Calculations on the La1 P2 Rh2(1 0 0) surface [P4/nmm, No. 129] (10.4-Å-thick slab) with vdW-DF3-opt2 (remark: doubtful: it includes the strain energy of another functional's geometry) yield a specific surface energy of 1.31 J/m2. Calculations on the (1 0 0) facet of beryllium diphosphide (BeP<sub>2</sub>) [P2<sub>1</sub>/c, No. 14] (7.9-Å-thick slab) with r2SCAN yield an ionization potential of 5.27 eV. Calculations on the Al1 N2 Si1 Ti4(11-20) surface [P-6m2, No. 187] (4.4-Å-thick slab) with HSE06 yield a vacuum work function of 3.42 eV. Calculations on Si substituting for Ga in InGaS2 [I4/mcm] (1 in 8) with SOGGA11 (remark: doubtful: it includes the strain energy of another functional's geometry) yield an energy of substitution of 0.64 eV. With HSE06, we obtain for Bi1 In1 Mg1 Sn1 [P4mm, No. 99] a density of electronic states g(E) within roughly 0.2 eV on either side of the Fermi level of 0.407 states/eV per atom. With PBEsol, we obtain for the In1 La4 Te3(1 0 0) surface [I4/mmm, No. 139] (9.6-Å-thick slab) a density of electronic states g(E) within roughly 0.2 eV on either side of the Fermi level of 0.528 states/eV per atom. Calculations on the Ge1 Ni1 V1(1 1 0) surface [P2<sub>1</sub>/m, No. 11] (11.3-Å-thick slab) with LDA yield a vacuum work function of 4.29 eV. With PBEsol, we obtain for a neutral O-site vacancy in N1 O1 Zr6 [P-31c, No. 163] (supercell size: 32 atoms) a density of electronic states g(E) within roughly 0.4 eV on either side of the Fermi level of 0.772 states/eV per atom. Calculations on Ge7 Sb1 [R3m, No. 160] with HSE06 (remark: doubtful) yield an average volume per atom of 20.5 Å3/atom. Calculations on Mg replacing Hf in tetragonal strontium hafnate [I4/mcm, No. 140] (site fraction 1/8) with PET-OMat-S (machine-learned potential) yield an energy of substitution of 7.41 eV. Calculations on Mo replacing Al in zincblende aluminium phosphide [F-43m, No. 216] (site fraction 1/27) with SCAN+rVV10 (remark: doubtful: the moment doesn't fit the electron count, so bands are partly filled on this k-mesh) yield a M<sub>tot</sub> per cell of 2.75 Bohr magnetons and a largest on-site spin moment of 1.971 Bohr magnetons. Calculations on a sheet of Sc2O2ClBr [Pmm2] (1 layer) with rVV10 (remark: doubtful) yield an electron affinity χ of 4.24 eV. Calculations on TaNb7 [I4/mmm] with PBEsol+DMFT yield a largest lasting magnetic moment of any d shell in the paramagnetic regime of 0.147 Bohr magnetons and a largest unscreened (instantaneous) d-shell local moment of 1.743 Bohr magnetons. With HSE06, we obtain for Al4 Ca1 Ir1 Si2 [P4/mmm, No. 123] a density of electronic states g(E) within roughly 0.4 eV on either side of the Fermi level of 0.167 states/eV per atom. With LDA, we obtain for the (001) surface of TaCo2B4 [Immm] (18.5 Å film) (remark: doubtful: it includes the strain energy of another functional's geometry) a specific surface energy of 3.05 J/m2. With r2SCAN, we obtain for the ordered Cd<sub>0.2</sub>Zn<sub>0.8</sub>Se<sub>0.8</sub>Te<sub>0.2</sub>(1 0 0) surface [I-4m2, No. 119] (8.2-Å-thick slab) a specific surface energy of 0.36 J/m2. With PBEsol, we obtain for the (1 0 0) facet of mercuric selenide (HgSe) [Pmmn, No. 59] (4.3-Å-thick slab) a mean nearest-neighbour distance of 2.525 Å, a film thickness t from the outermost nuclear positions of 2.512 Å and a minimum distance between any two atoms of 2.513 Å. Calculations on the Mo6 W1(1 0 1) surface [I4/mmm, No. 139] (9.3-Å-thick slab) with HSE06 yield a density of electronic states g(E) within roughly 0.2 eV on either side of the Fermi level of 0.594 states/eV per atom. Calculations on LiZrRhSn [F-43m] with PBEsol+DMFT yield a largest lasting magnetic moment of any d shell in the paramagnetic regime of 0.000 Bohr magnetons and a largest unscreened (instantaneous) d-shell local moment of 1.188 Bohr magnetons. With r2SCAN+rVV10, we obtain for Al3 As4 Ga1 In2 Sb2 [P1, No. 1] an average volume per atom of 26.3 Å3/atom. With HISS, we obtain for a sheet of Sn3Ge2S5Se5 [Cm] (2 layers) (remark: doubtful) an ionization potential of 6.42 eV. Calculations on Ge2 Nb2 Ta1 [P4/mbm, No. 127] with rev-vdW-DF2 yield a density of electronic states g(E) within roughly 0.2 eV on either side of the Fermi level of 0.580 states/eV per atom. Calculations on a neutral Bi-site vacancy in a sheet of Bi2 Ca1 S4 (supercell size: 28 atoms) with HSE06 yield a computed max. energy gap near E<sub>F</sub> of 1.361 eV, a computed energy separation between the highest filled and lowest empty states of 1.361 eV, a M<sub>tot</sub> per cell of 1 Bohr magnetons and a largest on-site spin moment of 0.314 Bohr magnetons. With r2SCAN, we obtain for Cd replacing Au (site 1 of 3) in Au5 Ni3 [Cmmm, No. 65] (site fraction 1/20) a cell length a of 7.352 Å, a lattice parameter b of 8.163 Å, a unit cell dimension c of 4.001 Å, a mean dopant-site bond length (CN = 12) of 2.812 Å and a change in average atomic volume of 0.077 %.